Calculated properties

polar orthorhombic HfO2 (Pca2_1), defect pair of a titanium atom occupying a hafnium lattice site and an oxygen vacancy defect, charge +1, spin 1/2, on the O site with 4 Hf at a mean 2.18 Å, about C1 symmetry, nucleus: Hf with 7 O at 2.09 to 2.24 Å, 3.69 Å from the atom with the most spin; HSE (remark: the electron may be partly the host's own); Voronoi spin population of the atom: 0.003 electrons; d-orbital spin population in the atom's PAW sphere: 0.003 electrons
bare Mo(110), one impact of a neutral 50 eV Ar atom, incident at 55° from the normal, on a line that passes 1.26 Å from Mo at the top and 1.00 Å from Mo at the top, slab at 0 K, depths below the host's highest atom, negative above it; r2SCAN molecular dynamics (remark: one trajectory, not a mean); projectile depth in the 26 fs snapshot: -1.81 Å; projectile depth in the 30.4 fs snapshot: -1.47 Å; projectile depth in the 40.1 fs snapshot: -1.10 Å; projectile depth in the 45.5 fs snapshot: -1.16 Å; projectile depth in the 51.7 fs snapshot: -1.59 Å; projectile depth in the 68.1 fs snapshot: -3.19 Å
complex of one nitrogen vacancy and 2 fluorine atoms near the interface of HfO2 on GaN(0001), 1.5 Å into the GaN from interface 1, the Ga face, (0001), of GaN against HfO2; HSE (remark: one site in one model; the defect moves or rebonds away from this site; includes a wider rearrangement of the stack; not checked against measurements); energy required to remove 2 F as free atoms, with the charge staying at +1: 8.45 eV; binding energy relative to 2 free F atoms (positive if bound), Fermi level at the VBM of GaN: 5.10 eV; energy gained on binding 2 isolated fluorine atoms, Fermi level at mid-gap of GaN: 8.31 eV; energy released on binding 2 free F atoms, EF = E_CBM of GaN: 8.45 eV
SiO2 on biaxially strained Si0.5Ge0.5(001) (in-plane lattice constant of Si), Si dangling bond (backed by two Si and one Ge, a centre of the Pb family) near the interface, 0.9 Å into the Si0.5Ge0.5 from interface 1, total charge 0, reaction: Si-H + HF → Si-F + H2; HSE (remark: one path at one site in one model; the products have a lower arrangement; not checked against measurements); backward barrier: 1.95 eV; reaction energy ΔEr (EFS − EIS): -0.34 eV
monoclinic Ga2O3, defect pair of a calcium atom occupying a gallium lattice site and a gallium vacancy defect, on the Ga site with 4 O neighbours at a mean 1.84 Å and the Ga site with 6 O neighbours at a mean 2.00 Å, net spin 1 μB at charge +1 and 2 μB at charge 0; DD-r2SCAN (remark: the same atoms are lower as another defect; the spin is unsure; may be a broken-symmetry spin state; the host also self-traps holes; such barriers missed their lab check, and real ones can be far lower); Marcus barrier for valence-band hole capture by the 0 charge state: 0.04 eV
otherwise hydrogen-terminated Si(110) surface, band of the symmetric C-H stretch of CH3 bonded to Si (mixed with the symmetric C-H stretch of CH3 bonded to Ga; one mode per cell) at the reacting site after the step Ga(CH3)3(g) → Ga(CH3)2* + CH3* (at two bonded surface atoms (bare Si and bare Si)), 1.3 nm² cell; GGA-PBEsol (remark: not checked against measurements; the product may have lower forms); IIR per cell (E ⊥ surface): 2.4 km/mol
amorphous indium gallium oxide with an atomic In:Ga ratio of 1:5, O atom (bonded to 1 In and 2 Ga; 2.80 Å from the defect) at interstitial H (charge +1; as a hydroxyl; nearest metals Ga at 2.3 Å, Ga at 2.5 Å, Ga at 2.6 Å, Ga at 2.7 Å and Ga at 2.9 Å); r²SCAN (remark: such values missed their lab check; a learned potential made the glass); NQCC C_Q for ¹⁷O: 4.53 MHz; quadrupolar asymmetry parameter ηQ: 0.81
bare (111) face of Cu2O, Si atom (in Cl3Si; bonded to 3 Cl, and to O of the surface) of reacted SiCl4 (split into Cl3Si (on Cu and O) and Cl (on Cu)), coverage 0.81 per nm²; r2SCAN ΔSCF on r2SCAN+rVV10 geometries (remark: its lab check passed, but had no case like this; another termination may be more stable; the surface is metastable, as it has a lower form; includes a rearrangement of the slab; other products may be lower; less sure, as electrons probably drifted into a level that the hole pulls down); binding energy Eb of the silicon 2p3/2 level with respect to the vacuum level of the surface without adsorbates (calibrated to one measured line): 108.64 eV
gas-phase abstraction Pt(CH3)2(cod) + NH2 → Pt(cyclo[CH2CH2CHCHCH2CHCHCH])(CH3)2 + NH3, cod: 1,5-cyclooctadiene; ωB97M-V//ωB97X-D3(BJ) (remark: this method missed its lab check on transition metals' reaction enthalpies); enthalpy of reaction at 298 K: -73.3 kJ/mol; ΔG of reaction at 100 °C and 1 bar: -78.4 kJ/mol; ΔG of reaction at 200 °C and 1 bar: -79.7 kJ/mol; ΔG of reaction at 300 °C and 1 bar: -81.1 kJ/mol; ΔG of reaction at 400 °C and 1 bar: -82.6 kJ/mol
tetragonal rutile SnO2, chromium atom occupying a tin lattice site, charge +2, spin 1, about C2v symmetry, nucleus: Sn with 6 O at 2.05 to 2.13 Å, 3.16 Å from the atom with the most spin, mean of 2 alike; DD-PBE0 on HSE06 geometries; Voronoi spin population of the atom: 0.010 electrons
wurtzite GaN co-doped with Ca (16.7% of cation sites) and Zr (16.7% of cation sites), (0001) film at 0% biaxial strain, one quasi-random Ga32Ca8Zr8N48 cell, uniform polarization reversal through the layered hexagonal structure; LDA (remark: not checked against measurements); ferroelectric switching barrier: 309.0 meV per formula unit; energy difference between the reversed and initial states at fixed dopant positions: -4.2 meV per formula unit; half of the polarisation reversal 2P_s along the c-axis: 114.8 μC cm⁻²
Pt(CH3)2(CO) + CH3CH2I → Pt(C2H5)(CH3)2I(CO) (gas phase, oxidative addition); ωB97X-D3(BJ) (remark: the path may end in a higher isomer of the product); reaction entropy change ΔS at 298 K and a pressure of 1 bar: -180.9 J/(mol K); ΣZPE(products) − ΣZPE(reactants): 7.7 kJ/mol